Simulation summary

crystal, case, method, remark, theoretical pre-reaction bandgap of the thin slab with surface states [eV]
dimerized Si(100)-(2×1) with one terminal Si-H bond per dimer atom, "etch step (*Si)2(*SiH)SiF + HF(g) + H2O(g) → (*Si)(*SiH)SiF2 + *SiH + H2O(g) (HF breaking the Si-Si back bond, with H2O as the proton's relay; doped with As; As in place of a subsurface Si, two bonds from the site), periodic slab with a lateral area of 1.18 nm²", HSE06-D3(BJ)//r²SCAN+rVV10, "a state is metallic, and so sensitive to the k-mesh; its electronic state is in doubt; its k-points omit Γ, so the gap may be too wide", 0.00